Relaxed structures from a DFT study of Cl substituting for Co at the coincidence interface of B20 CoSi(001) with Ti(0001)

They can include metastable forms and reference structures, such as a clean host or a free molecule. Learned potentials proposed many of the starting structures, and made any amorphous part.

A periodic cell (ClCo71Si72Ti60), relaxed in r2SCAN with the first 39 atoms held:
204
Lattice="8.7644 0 0 -4.3822 13.1466 0 -0.5568 0.8516 22.4265" pbc="T T T"
Ti 0.111 4.222 18.52
Ti 4.551 6.603 18.522
Ti 4.428 11.947 18.452
Ti 4.497 1.356 18.684
Ti 0.084 9.249 18.672
Ti 2.911 4.484 18.986
Ti -1.334 6.698 18.956
Ti -2.708 9.281 19.018
Ti 7.466 1.507 19.138
Ti 1.796 1.921 19.108
Ti 3.014 9.566 19.143
Ti 6.134 4.07 19.152
Ti 1.827 7.018 19.178
Ti 1.752 12.111 19.162
Ti -1.797 12.254 19.228
Si -0.18 3.221 20.836
Si 4.22 3.202 20.804
Co 0.727 5.451 20.755
Co 5.112 5.558 20.763
Si 4.209 7.787 20.784
Co 0.681 0.978 20.904
Co 5.21 1.097 20.881
Si -0.12 7.792 20.871
Co 0.829 9.996 20.851
Co 5.079 10.062 20.914
Si 4.046 12.08 20.899
Si -0.081 12.095 21.037
Si 2.914 1.052 21.503
Si -1.48 5.448 21.462
Si 2.891 5.506 21.492
Si -1.456 9.915 21.501
Co 2.01 3.299 21.65
Co -2.36 7.752 21.628
Co 6.377 3.297 21.727
Co 2.012 7.764 21.725
Si 7.277 1.048 21.767
Si 2.903 9.891 21.763
Co -2.349 12.098 21.817
Co 1.991 12.1 21.922
Co 0.363 5.929 0.529
Co 4.752 5.956 0.515
Co 4.737 1.528 0.558
Co 0.399 1.552 0.603
Si 1.246 3.789 0.562
Si 5.614 3.799 0.569
Si 1.235 8.178 0.645
Si 5.646 8.193 0.615
Co 0.357 10.286 0.667
Co 4.76 10.355 0.682
Si -3.128 12.543 0.709
Si 1.218 12.561 0.725
Si 2.611 1.606 1.418
Co 3.483 3.747 1.44
Si -1.781 5.977 1.354
Si 2.612 5.972 1.397
Si 6.983 1.612 1.452
Co -0.898 3.745 1.456
Co -0.908 8.123 1.49
Co 3.49 8.124 1.516
Si -1.773 10.358 1.489
Si 2.613 10.361 1.547
Co -0.906 12.524 1.547
Co 3.481 12.524 1.579
Co 1.277 4.669 2.729
Co 5.653 4.676 2.723
Co 1.278 0.314 2.814
Co 5.651 0.314 2.816
Si 0.405 2.447 2.816
Si 4.778 2.446 2.811
Si 0.402 6.801 2.786
Si 4.797 6.804 2.796
Co 1.269 9.041 2.8
Co 5.652 9.048 2.792
Si 0.399 11.206 2.871
Si 4.795 11.21 2.884
Si -0.973 4.633 3.592
Si 3.417 4.63 3.6
Si -0.969 9.012 3.636
Si 3.408 0.266 3.669
Si 7.79 0.266 3.682
Co 2.549 2.498 3.681
Co 6.919 2.499 3.687
Co -1.844 6.865 3.655
Co 2.541 6.865 3.661
Si 3.422 9.009 3.66
Co -1.839 11.267 3.721
Co 2.538 11.266 3.734
Co 0.341 5.956 4.928
Co 4.726 5.956 4.942
Co 0.342 1.593 4.979
Co 4.726 1.59 4.986
Si 1.215 3.821 4.985
Si 5.591 3.82 4.999
Si 1.216 8.2 4.995
Si 5.596 8.201 5.008
Co 0.33 10.354 4.991
Co 4.72 10.354 5.005
Si -3.172 12.591 5.06
Si 1.209 12.597 5.055
Si 2.577 1.641 5.848
Si -1.808 6.009 5.787
Si 2.587 6.015 5.793
Co -0.942 8.175 5.844
Si 6.958 1.641 5.854
Co -0.936 3.78 5.852
Co 3.456 3.776 5.867
Co 3.45 8.167 5.873
Si -1.812 10.423 5.86
Si 2.589 10.412 5.857
Co -0.941 12.565 5.915
Co 3.445 12.551 5.916
Co 1.258 4.715 7.104
Co 5.623 4.704 7.139
Si 0.382 6.854 7.131
Co 1.262 9.097 7.119
Co 1.251 0.329 7.189
Co 5.647 0.328 7.206
Si 0.385 2.481 7.201
Si 4.762 2.466 7.245
Si 4.751 6.845 7.191
Co 5.605 9.105 7.152
Si 0.376 11.259 7.221
Si 4.735 11.257 7.326
Si -1.014 4.67 7.971
Si 3.399 4.677 7.998
Co -1.867 6.921 7.974
Co 2.53 6.889 8.016
Si -1.013 9.041 7.974
Si 3.4 9.059 8.042
Co 2.534 2.539 8.065
Co 6.897 2.549 8.096
Co -1.893 11.295 8.122
Co 2.514 11.304 8.124
Si -1.004 13.419 8.089
Si 3.398 13.427 8.07
Co 0.27 6.001 9.231
Co 4.685 5.997 9.345
Si 1.184 8.195 9.307
Co 0.286 10.315 9.27
Co 0.308 1.62 9.351
Co 4.685 1.599 9.416
Si 1.181 3.9 9.357
Si 5.585 8.237 9.36
Si 5.572 3.837 9.514
Co 4.687 10.369 9.524
Si 1.212 12.55 9.558
Si -3.221 12.581 9.67
Si -1.881 6.099 10.107
Si 2.518 1.681 10.237
Co 3.371 3.915 10.236
Si 2.373 6.021 10.2
Co -0.9 8.141 10.243
Co 3.392 8.109 10.228
Si -1.815 10.269 10.227
Si 2.403 10.267 10.187
Si 6.886 1.741 10.261
Co -0.917 3.868 10.274
Co -0.952 12.582 10.292
Ti 0.167 0.928 11.696
Ti 0.197 10.868 11.832
Ti 5.485 5.027 11.918
Ti -0.072 5.768 11.925
Ti 5.225 7.604 11.855
Ti 1.451 8.255 11.933
Ti 4.501 2.65 11.998
Ti 1.454 3.399 11.953
Ti 1.311 13.437 11.998
Ti -2.958 11.397 12.115
Ti 3.617 9.929 12.31
Ti 7.415 3.122 12.525
Ti -1.24 8.697 12.518
Ti -1.381 13.606 12.487
Ti 3.04 5.932 12.592
Cl 3.374 12.298 12.745
Ti -1.514 6.355 14.196
Ti 1.306 1.556 14.317
Ti 3.03 3.692 14.294
Ti 1.151 6.781 14.316
Ti -3.121 9.425 14.329
Ti 1.423 11.871 14.328
Ti 7.364 1.09 14.355
Ti 5.662 4.069 14.42
Ti 2.945 8.801 14.432
Ti -1.3 11.614 14.37
Ti 0.291 4.206 14.589
Ti 4.681 1.435 14.671
Ti 4.72 6.748 14.653
Ti 0.297 9.441 14.728
Ti -4.061 12.007 14.783
Ti 2.851 5.672 16.377
Ti 7.244 2.974 16.497
Ti -1.55 8.229 16.457
Ti 2.809 10.851 16.555
Ti -1.548 13.532 16.57
Ti 1.874 3.074 16.684
Ti 6.294 5.586 16.704
Ti 0.213 6.14 16.741
Ti 0.211 0.878 16.763
Ti 4.522 3.46 16.842
Ti 1.858 8.293 16.792
Ti 4.523 8.713 16.79
Ti -2.471 10.88 16.785
Ti 1.916 13.516 16.752
Ti 0.154 11.389 16.85

A periodic cell (Co72Si72Ti60), relaxed in r2SCAN with the first 39 atoms held:
204
Lattice="8.7644 0 0 -4.3822 13.1466 0 -0.5568 0.8516 22.4265" pbc="T T T"
Ti 0.111 4.222 18.52
Ti 4.551 6.603 18.522
Ti 4.428 11.947 18.452
Ti 4.497 1.356 18.684
Ti 0.084 9.249 18.672
Ti 2.911 4.484 18.986
Ti -1.334 6.698 18.956
Ti -2.708 9.281 19.018
Ti 7.466 1.507 19.138
Ti 1.796 1.921 19.108
Ti 3.014 9.566 19.143
Ti 6.134 4.07 19.152
Ti 1.827 7.018 19.178
Ti 1.752 12.111 19.162
Ti -1.797 12.254 19.228
Si -0.18 3.221 20.836
Si 4.22 3.202 20.804
Co 0.727 5.451 20.755
Co 5.112 5.558 20.763
Si 4.209 7.787 20.784
Co 0.681 0.978 20.904
Co 5.21 1.097 20.881
Si -0.12 7.792 20.871
Co 0.829 9.996 20.851
Co 5.079 10.062 20.914
Si 4.046 12.08 20.899
Si -0.081 12.095 21.037
Si 2.914 1.052 21.503
Si -1.48 5.448 21.462
Si 2.891 5.506 21.492
Si -1.456 9.915 21.501
Co 2.01 3.299 21.65
Co -2.36 7.752 21.628
Co 6.377 3.297 21.727
Co 2.012 7.764 21.725
Si 7.277 1.048 21.767
Si 2.903 9.891 21.763
Co -2.349 12.098 21.817
Co 1.991 12.1 21.922
Co 0.369 5.931 0.535
Co 4.758 5.958 0.52
Co 4.743 1.53 0.563
Co 0.405 1.553 0.608
Si 1.253 3.792 0.571
Si 5.621 3.802 0.577
Si 5.654 8.197 0.623
Si 1.242 8.18 0.654
Co 0.364 10.287 0.673
Co 4.766 10.356 0.687
Si -3.12 12.546 0.715
Si 1.226 12.564 0.733
Si 2.62 1.611 1.425
Si -1.773 5.982 1.363
Si 2.62 5.977 1.406
Si 6.992 1.618 1.459
Co -0.889 3.75 1.468
Co 3.491 3.751 1.451
Co -0.899 8.126 1.504
Co 3.5 8.127 1.527
Si -1.763 10.362 1.496
Si 2.623 10.366 1.554
Co -0.896 12.526 1.559
Co 3.491 12.528 1.589
Co 1.29 4.676 2.744
Co 5.667 4.682 2.735
Co 1.293 0.321 2.825
Co 5.667 0.321 2.827
Si 0.419 2.454 2.829
Si 4.792 2.453 2.823
Si 0.416 6.807 2.803
Si 4.812 6.812 2.81
Co 1.286 9.047 2.814
Co 5.67 9.055 2.806
Si 0.417 11.211 2.884
Si 4.811 11.215 2.895
Si -0.957 4.643 3.611
Si 3.433 4.64 3.615
Si 3.425 0.274 3.682
Si 7.808 0.275 3.697
Co 2.562 2.508 3.695
Co 6.934 2.509 3.703
Co -1.827 6.874 3.673
Co 2.556 6.874 3.68
Si -0.948 9.018 3.657
Si 3.44 9.018 3.676
Co -1.82 11.272 3.737
Co 2.558 11.274 3.75
Co 0.36 1.603 4.999
Co 4.745 1.6 5
Si 1.231 3.83 5.013
Si 5.61 3.833 5.018
Co 0.359 5.966 4.952
Co 4.745 5.968 4.961
Si 1.241 8.211 5.024
Si 5.622 8.21 5.031
Co 0.364 10.362 5.013
Co 4.747 10.364 5.024
Si -3.145 12.606 5.072
Si 1.235 12.607 5.072
Si -1.786 6.026 5.818
Si 2.605 6.022 5.816
Si 2.598 1.659 5.867
Si 6.981 1.656 5.873
Co -0.915 3.79 5.879
Co 3.471 3.788 5.887
Co -0.914 8.184 5.878
Co 3.478 8.18 5.895
Si -1.773 10.427 5.877
Si 2.616 10.431 5.885
Co -0.907 12.571 5.933
Co 3.471 12.565 5.949
Co 1.278 4.716 7.14
Co 5.675 0.34 7.223
Co 1.284 0.353 7.207
Co 5.646 4.72 7.16
Si 0.407 6.862 7.165
Si 4.789 6.864 7.222
Co -3.109 9.113 7.179
Co 1.295 9.121 7.159
Si 0.4 2.497 7.26
Si 4.779 2.483 7.255
Si 0.424 11.264 7.271
Si 4.792 11.272 7.297
Si -0.985 4.681 8.004
Si 3.41 4.688 8.028
Co -1.841 6.941 8.034
Co 2.559 6.907 8.018
Si -0.97 9.058 8.025
Si 7.796 0.31 8.11
Co 2.532 2.554 8.124
Co 6.922 2.553 8.115
Si 3.439 9.071 8.051
Co -1.82 11.289 8.123
Si -0.961 13.436 8.082
Co 2.568 11.331 8.222
Co 0.306 6.011 9.268
Si 1.226 8.217 9.33
Co 0.324 1.613 9.407
Co 4.704 1.616 9.401
Co 4.732 6.004 9.371
Co 0.339 10.328 9.374
Si 5.565 3.837 9.48
Si 1.204 3.898 9.522
Si 5.639 8.261 9.471
Co 4.721 10.411 9.452
Si -3.124 12.649 9.525
Si 1.227 12.591 9.55
Si -1.791 6.067 10.189
Si 2.449 6.075 10.184
Co 3.463 8.154 10.209
Si 2.597 1.583 10.275
Si 6.915 1.801 10.343
Co -0.935 3.87 10.276
Co 3.377 3.933 10.254
Co -0.877 8.159 10.278
Si -1.827 10.335 10.31
Co -0.92 12.543 10.288
Si 2.475 10.275 10.352
Ti 3.513 12.627 11.044
Ti 1.032 2.609 11.947
Ti 5.465 4.917 11.897
Ti 0.233 5.49 11.915
Ti 5.398 7.273 11.939
Ti 1.513 8.233 11.931
Ti 4.512 9.698 11.884
Ti 0.226 10.881 11.941
Ti 4.426 2.628 11.995
Ti 1.203 13.486 11.956
Ti -2.858 11.971 12.066
Ti -1.242 8.66 12.523
Ti 7.283 3.148 12.592
Ti 3.033 5.841 12.589
Ti 3.104 0.553 12.703
Co 2.605 10.986 12.69
Ti -1.473 6.289 14.127
Ti 7.354 0.924 14.161
Ti 2.892 3.592 14.225
Ti 2.994 8.993 14.228
Ti 1.198 6.823 14.31
Ti 1.195 1.397 14.386
Ti 5.56 4.115 14.445
Ti -3.067 9.377 14.373
Ti -1.423 11.571 14.376
Ti 1.249 12.043 14.406
Ti 0.256 4.158 14.56
Ti 4.686 6.796 14.668
Ti 0.337 9.486 14.694
Ti 4.588 11.889 14.652
Ti 4.709 1.535 14.767
Ti 7.216 2.934 16.429
Ti 2.844 5.634 16.353
Ti -1.53 8.225 16.434
Ti 2.762 10.865 16.544
Ti -1.545 13.521 16.561
Ti 0.184 0.822 16.731
Ti 1.856 3.051 16.679
Ti 6.316 5.59 16.69
Ti 0.225 6.135 16.718
Ti 1.877 8.295 16.741
Ti 4.506 8.726 16.76
Ti -2.522 10.883 16.765
Ti 1.912 13.513 16.765
Ti 4.514 3.486 16.874
Ti 0.118 11.388 16.901

A periodic cell (ClCo71Si72Ti60), relaxed in r2SCAN with the first 39 atoms held:
204
Lattice="8.7644 0 0 -4.3822 13.1466 0 -0.5568 0.8516 22.4265" pbc="T T T"
Ti 0.111 4.222 18.52
Ti 4.551 6.603 18.522
Ti 4.428 11.947 18.452
Ti 4.497 1.356 18.684
Ti 0.084 9.249 18.672
Ti 2.911 4.484 18.986
Ti -1.334 6.698 18.956
Ti -2.708 9.281 19.018
Ti 7.466 1.507 19.138
Ti 1.796 1.921 19.108
Ti 3.014 9.566 19.143
Ti 6.134 4.07 19.152
Ti 1.827 7.018 19.178
Ti 1.752 12.111 19.162
Ti -1.797 12.254 19.228
Si -0.18 3.221 20.836
Si 4.22 3.202 20.804
Co 0.727 5.451 20.755
Co 5.112 5.558 20.763
Si 4.209 7.787 20.784
Co 0.681 0.978 20.904
Co 5.21 1.097 20.881
Si -0.12 7.792 20.871
Co 0.829 9.996 20.851
Co 5.079 10.062 20.914
Si 4.046 12.08 20.899
Si -0.081 12.095 21.037
Si 2.914 1.052 21.503
Si -1.48 5.448 21.462
Si 2.891 5.506 21.492
Si -1.456 9.915 21.501
Co 2.01 3.299 21.65
Co -2.36 7.752 21.628
Co 6.377 3.297 21.727
Co 2.012 7.764 21.725
Si 7.277 1.048 21.767
Si 2.903 9.891 21.763
Co -2.349 12.098 21.817
Co 1.991 12.1 21.922
Co 0.37 5.91 0.525
Co 4.758 5.939 0.512
Co 0.409 1.532 0.6
Co 4.744 1.508 0.555
Si 1.25 3.77 0.559
Si 5.616 3.78 0.566
Si 1.238 8.161 0.645
Si 5.649 8.176 0.612
Co 0.364 10.268 0.665
Co 4.765 10.338 0.681
Si -3.125 12.523 0.708
Si 1.222 12.542 0.728
Si -1.775 5.947 1.347
Si 2.618 1.571 1.414
Si 6.988 1.578 1.448
Co 3.491 3.713 1.435
Si 2.617 5.942 1.39
Co -0.889 3.711 1.45
Co -0.9 8.093 1.486
Co 3.496 8.095 1.512
Si -1.767 10.326 1.484
Si 2.617 10.332 1.544
Co -0.896 12.488 1.549
Co 3.49 12.49 1.579
Co 1.289 4.623 2.725
Co 5.664 4.63 2.717
Co 1.293 0.264 2.818
Co 5.666 0.263 2.822
Si 0.415 2.395 2.811
Si 4.788 2.394 2.804
Si 0.411 6.759 2.78
Si 4.805 6.762 2.785
Co 1.279 8.999 2.801
Co 5.664 9.005 2.791
Si 0.411 11.159 2.877
Si 4.806 11.165 2.886
Si -0.961 4.575 3.579
Si 3.427 4.571 3.589
Co -1.831 6.809 3.645
Si -0.955 8.957 3.636
Si 3.423 0.2 3.673
Si 7.802 0.199 3.688
Co 2.566 2.43 3.675
Co 6.934 2.43 3.678
Co 2.551 6.81 3.653
Si 3.429 8.956 3.656
Co -1.821 11.203 3.726
Co 2.551 11.203 3.742
Co 0.355 5.888 4.915
Co 4.742 5.884 4.921
Co 0.365 1.511 4.972
Co 4.748 1.514 4.979
Si 1.233 3.744 4.96
Si 5.605 3.743 4.978
Si 1.228 8.133 5.001
Si 5.607 8.132 4.992
Co 0.355 10.278 5.001
Co 4.736 10.285 5
Si -3.151 12.514 5.061
Si 1.228 12.516 5.065
Si 2.6 1.548 5.84
Si 6.974 1.542 5.844
Co -0.912 3.672 5.809
Co 3.477 3.683 5.849
Si -1.791 5.929 5.761
Si 2.597 5.93 5.772
Co -0.927 8.094 5.841
Co 3.451 8.088 5.857
Si -1.783 10.336 5.861
Si 2.597 10.322 5.87
Co -0.909 12.469 5.926
Co 3.467 12.458 5.934
Co 1.282 4.605 7.075
Co 5.674 4.608 7.114
Si 4.753 6.738 7.129
Si 0.402 6.775 7.129
Co 5.619 9.006 7.123
Si 0.412 2.353 7.197
Si 4.795 2.368 7.239
Co 1.267 8.988 7.16
Co -3.094 13.373 7.201
Co 1.288 13.373 7.216
Si 0.407 11.144 7.271
Si 4.784 11.149 7.298
Si -0.94 4.514 7.872
Si 3.413 4.56 7.967
Co 2.526 6.768 8.013
Co -1.862 6.858 7.978
Si 3.386 8.939 8.038
Si -0.996 8.95 7.999
Co 2.579 2.41 8.059
Co 6.932 2.422 8.089
Co 2.548 11.149 8.141
Co -1.83 11.195 8.117
Si -0.96 13.332 8.086
Si 3.42 13.311 8.084
Co 0.302 5.846 9.181
Si 5.478 8.074 9.248
Si 1.227 3.75 9.313
Co 4.726 5.853 9.251
Co 0.357 1.508 9.367
Co 4.742 1.485 9.434
Co 0.318 10.136 9.384
Si 5.586 3.666 9.549
Si 1.123 7.995 9.477
Co 4.782 10.217 9.473
Si -3.122 12.497 9.625
Si 1.246 12.453 9.553
Si -1.818 5.708 9.839
Co -0.866 3.698 10.221
Co 3.408 3.815 10.21
Si 2.396 5.865 10.206
Co 3.417 7.911 10.161
Si 2.55 1.592 10.281
Si 6.962 1.575 10.264
Si 2.564 10.17 10.286
Si -1.737 10.293 10.263
Co 3.469 12.398 10.327
Co -0.919 12.526 10.325
Ti 5.345 5.23 11.838
Ti 0.114 5.884 11.785
Ti 0.122 0.707 11.92
Ti 1.453 3.385 11.931
Cl -2.03 7.144 11.908
Ti 0.366 10.986 11.903
Ti 4.518 2.67 12.04
Ti 1.61 8.469 12.02
Ti 4.609 8.487 12.02
Ti 1.367 13.404 12.07
Ti -2.971 11.293 12.181
Ti 7.389 3.237 12.457
Ti 2.95 5.96 12.628
Ti 3.135 11.208 12.585
Ti -1.345 13.59 12.553
Ti -1.118 9.089 12.693
Ti -1.531 6.477 14.186
Ti 7.313 1.156 14.304
Ti 1.274 1.64 14.306
Ti 3.006 3.761 14.295
Ti 1.156 6.904 14.336
Ti 2.972 9.021 14.319
Ti 5.617 4.188 14.362
Ti -3.156 9.567 14.409
Ti -1.366 11.624 14.417
Ti 1.26 12.09 14.431
Ti 0.272 4.311 14.521
Ti 4.655 1.564 14.722
Ti 4.624 6.864 14.704
Ti -4.073 12.208 14.722
Ti 0.377 9.548 14.881
Ti 2.824 5.697 16.39
Ti 7.24 3.045 16.463
Ti -1.573 8.281 16.466
Ti 2.794 10.931 16.481
Ti -1.566 13.587 16.559
Ti 1.859 3.126 16.681
Ti 6.278 5.629 16.693
Ti 0.194 6.188 16.726
Ti 0.204 0.948 16.787
Ti 4.517 3.514 16.846
Ti 1.899 8.33 16.788
Ti 4.516 8.78 16.82
Ti -2.495 10.941 16.814
Ti 1.927 13.601 16.788
Ti 0.139 11.468 16.944

A periodic cell (Co72Si72Ti60), relaxed in r2SCAN with the first 39 atoms held:
204
Lattice="8.7644 0 0 -4.3822 13.1466 0 -0.5568 0.8516 22.4265" pbc="T T T"
Ti 0.111 4.222 18.52
Ti 4.551 6.603 18.522
Ti 4.428 11.947 18.452
Ti 4.497 1.356 18.684
Ti 0.084 9.249 18.672
Ti 2.911 4.484 18.986
Ti -1.334 6.698 18.956
Ti -2.708 9.281 19.018
Ti 7.466 1.507 19.138
Ti 1.796 1.921 19.108
Ti 3.014 9.566 19.143
Ti 6.134 4.07 19.152
Ti 1.827 7.018 19.178
Ti 1.752 12.111 19.162
Ti -1.797 12.254 19.228
Si -0.18 3.221 20.836
Si 4.22 3.202 20.804
Co 0.727 5.451 20.755
Co 5.112 5.558 20.763
Si 4.209 7.787 20.784
Co 0.681 0.978 20.904
Co 5.21 1.097 20.881
Si -0.12 7.792 20.871
Co 0.829 9.996 20.851
Co 5.079 10.062 20.914
Si 4.046 12.08 20.899
Si -0.081 12.095 21.037
Si 2.914 1.052 21.503
Si -1.48 5.448 21.462
Si 2.891 5.506 21.492
Si -1.456 9.915 21.501
Co 2.01 3.299 21.65
Co -2.36 7.752 21.628
Co 6.377 3.297 21.727
Co 2.012 7.764 21.725
Si 7.277 1.048 21.767
Si 2.903 9.891 21.763
Co -2.349 12.098 21.817
Co 1.991 12.1 21.922
Co 0.358 5.916 0.532
Co 4.746 5.944 0.519
Co 0.396 1.54 0.606
Co 4.733 1.516 0.56
Si 1.239 3.776 0.567
Si 5.607 3.785 0.573
Si 5.639 8.178 0.62
Si 1.228 8.163 0.651
Co 0.353 10.271 0.669
Co 4.755 10.341 0.685
Si -3.135 12.528 0.711
Si 1.212 12.546 0.729
Si 2.604 1.583 1.422
Co 3.476 3.726 1.445
Si -1.789 5.956 1.359
Si 2.602 5.951 1.401
Si 6.975 1.59 1.455
Co -0.904 3.724 1.462
Co -0.915 8.098 1.496
Co 3.483 8.1 1.521
Si -1.78 10.333 1.491
Si 2.603 10.337 1.549
Co -0.911 12.498 1.553
Co 3.475 12.5 1.583
Co 1.265 4.64 2.739
Co 5.642 4.647 2.731
Co 1.268 0.282 2.821
Co 5.643 0.281 2.823
Si 0.393 2.415 2.824
Si 4.767 2.413 2.816
Si 0.387 6.769 2.8
Si 4.783 6.774 2.808
Co 1.257 9.008 2.81
Co 5.643 9.016 2.802
Si 0.387 11.169 2.881
Si 4.783 11.175 2.893
Si -0.988 4.594 3.603
Si 3.402 4.591 3.608
Si -0.982 8.966 3.65
Si 3.396 0.221 3.675
Si 7.777 0.222 3.691
Co 2.535 2.458 3.69
Co 6.908 2.459 3.695
Co -1.857 6.825 3.672
Co 2.525 6.824 3.676
Si 3.405 8.967 3.668
Co -1.849 11.22 3.733
Co 2.526 11.22 3.746
Co 0.315 5.907 4.948
Co 0.327 1.543 4.987
Co 4.71 1.54 4.987
Si 1.193 3.772 4.997
Si 5.572 3.77 5.003
Co 4.707 5.908 4.955
Si 1.192 8.144 5.02
Si 5.577 8.148 5.024
Co 0.318 10.294 5.006
Co 4.706 10.3 5.013
Si -3.184 12.542 5.063
Si 1.194 12.54 5.062
Si 2.56 5.949 5.806
Si -1.834 5.954 5.812
Si 2.559 1.581 5.852
Si 6.941 1.58 5.856
Co -0.953 3.718 5.867
Co 3.433 3.715 5.872
Co -0.967 8.105 5.874
Co 3.427 8.105 5.879
Si 2.56 10.344 5.871
Si -1.824 10.352 5.867
Co -0.947 12.498 5.921
Co 3.431 12.488 5.931
Co 1.215 4.647 7.13
Co 5.601 4.634 7.146
Si 0.36 2.405 7.235
Si 4.742 2.391 7.24
Si 0.34 6.792 7.181
Si 4.728 6.788 7.213
Co 1.226 9.018 7.162
Co 5.605 9.031 7.173
Co -3.143 13.417 7.2
Co 1.25 13.405 7.205
Si 0.358 11.17 7.262
Si 4.737 11.181 7.285
Si -1.038 4.599 7.983
Si 3.354 4.595 8
Co 2.481 6.803 8.016
Si -1.035 8.969 8.024
Si 3.369 8.968 8.029
Co 2.509 2.45 8.088
Co 6.893 2.454 8.104
Co -1.906 6.867 8.062
Co -1.884 11.237 8.096
Co 2.487 11.192 8.127
Si 3.376 13.348 8.086
Si -1.007 13.355 8.078
Co 0.215 5.929 9.29
Co 4.641 5.886 9.33
Co 0.302 1.54 9.401
Co 4.693 1.496 9.402
Si 5.546 3.732 9.439
Si 1.147 3.804 9.401
Si 1.137 8.088 9.43
Co 0.251 10.184 9.384
Co 4.658 10.282 9.434
Si 5.592 8.124 9.497
Si 1.188 12.462 9.546
Si -3.18 12.531 9.602
Co 3.367 7.998 10.122
Co 3.357 3.802 10.227
Si -1.875 5.933 10.172
Si 2.354 5.93 10.192
Si -1.898 10.311 10.184
Si 2.527 1.556 10.262
Si 6.89 1.59 10.287
Co -0.961 3.746 10.286
Si 2.467 10.225 10.277
Co 3.402 12.431 10.306
Co -0.943 12.492 10.33
Ti -0.955 8.155 11.174
Ti 5.315 4.85 11.772
Ti 0.104 0.659 11.928
Ti 0.165 5.61 11.927
Ti 4.628 8.664 11.907
Ti 4.618 2.514 11.984
Ti 1.489 3.187 11.982
Ti 1.661 8.393 11.992
Ti 0.037 10.833 12.012
Ti 1.308 13.314 12.069
Ti -3.004 11.396 12.181
Co 6.12 6.895 12.344
Ti 7.461 3.116 12.523
Ti 3.137 6.002 12.517
Ti 3.035 11.22 12.546
Ti -1.398 13.613 12.564
Ti -1.313 6.548 14.16
Ti -2.803 9.408 14.151
Ti 7.301 1.057 14.329
Ti 3.069 3.758 14.252
Ti 1.369 6.837 14.317
Ti 3.054 9.101 14.301
Ti 1.266 1.582 14.351
Ti 5.726 4.212 14.362
Ti 1.243 12.024 14.442
Ti 4.748 6.898 14.549
Ti -1.346 11.697 14.452
Ti 0.334 4.266 14.568
Ti 0.276 9.449 14.642
Ti -4.066 12.086 14.709
Ti 4.677 1.557 14.751
Ti 2.925 5.706 16.372
Ti 7.258 3.015 16.456
Ti -1.504 8.292 16.502
Ti 2.793 10.936 16.507
Ti -1.554 13.563 16.602
Ti 1.901 3.122 16.675
Ti 6.318 5.638 16.673
Ti 0.258 6.165 16.71
Ti 1.889 8.356 16.726
Ti 4.537 8.758 16.732
Ti 0.212 0.913 16.782
Ti 4.552 3.51 16.831
Ti -2.522 10.896 16.764
Ti 1.914 13.568 16.798
Ti 0.125 11.404 16.919
